At the r²SCAN level, a C dangling bond (backed by three Si, a C adatom over a second-layer C) with added F near the interface of nitrided SiO2 on the polar faces of 4H-SiC (0.4 Å into the amorphous SiO2 from interface 1, the Si face, (0001), of 4H-SiC against nitrided SiO2) (remark: one site in one model; one charge is only metastable; a lower structure may be missing; the same calculation in HSE06 missed its lab check) shows an ε(+2/0) − E_VBM, 4H-SiC of -0.50 eV and an ε(+1/0) − E_VBM, 4H-SiC of -1.73 eV.

According to r²SCAN-D4/SMD//B3LYP-D4, the reaction of the F⁻ anion with MoO2(OH)–OMoO2OH (model compound for MoO3) that cleaves the Mo–O linkage in water (6 added explicit waters, c(etchant) = 1 mol/L, via initial addition of the new group to the metal) (remark: this method missed its lab check; the change with temperature is unreliable; rough, as its top isn't a saddle; the metal has fewer neighbors than in many solids, so may react far more easily than its film; the metal may hold too few waters; ωB97M-V's barriers on metals are below measured ones; forms with a further bridge, which can be much lower, were left out) has a per-bond log10 TST rate (rate in s⁻¹) for 1 M etchant at T = 80 °C of 8.3.

According to PBEsol on r²SCAN geometries, Be interstitial in a-Ta50Si20N30 (largest-void insertion with ionic relaxation, mean of the per-site values) (remark: not checked against measurements; a learned potential made the glass) has an insertion energy relative to bulk Be of 0.02 eV.

According to r²SCAN with HSE06 band edges, vanadium (V, which isn't a vacancy) on Hf's site in HfO2 (space group P42/nmc) (remark: a charge may not be stable; this method missed its lab check on levels) has a zero-phonon line energy E_ZPL for capture of an electron by the defect with charge 0 of 3.36 eV, a Franck–Condon relaxation energy on electron trapping by the 0 charge state of 1.41 eV, a ⟨ħω⟩ (e⁻ capture, initial q = 0) of 65 meV, a Huang–Rhys factor (lower bound) for electron capture in the 0 charge state of 21.6, a classical CC-diagram barrier to nonradiative electron trapping by a defect of charge 0 of 0.68 eV and an emission linewidth at 300 K for electron capture by the 0 charge state of 0.77 eV.

According to harmonic transition-state theory on optB88-vdW//rev-vdW-DF2, decomposition of adsorbed SiH3SiH2 to adsorbed SiH3 and adsorbed SiH2 on Si/Ti-terminated Ti5Si3(0001) (remark: the same calculation in rev-vdW-DF2 missed its lab check on barriers; the program warned about an electronic state; an earlier saddle may be higher) has a log10 k_fwd (s⁻¹) at 200 °C of 7.0, a log10 k_fwd (s⁻¹) at 300 °C of 8.0, a log10 k_fwd (s⁻¹) at 400 °C of 8.8 and a log10 of the reverse rate constant in s⁻¹ at 300 °C, per site at unit coverages of 0.3.

At the r²SCAN+rVV10 with HSE06 band edges level, a substitutional rhodium impurity at the zinc site in zinc telluride (ZnTe) shows a highest stable defect charge state of 1 e.

At the r²SCAN level, the Si-O pair (Si on Al's site and interstitial O) in RuAl (space group Pm-3m) (CsCl type structure, 108-site supercell, 4.46 Å apart, sharing no host neighbours, O beside 2 Al and 2 Ru) shows a d_min(O-Al) of 1.81 Å.

According to r²SCAN on r²SCAN+rVV10 geometries, an O atom (bonded to C, and to 3 Co of the surface) of intact adsorbed butanal on bare Co(0001) (coverage 1.19 per nm²) has a ground-state partial charge on O from Bader analysis of -1.13 e, a Bader charge on O in the core-hole state, including the charge of the hole of -0.75 e and a gain in QTAIM electron population of the adsorbate due to the core hole (exaggerates the charge transfer) of 0.77.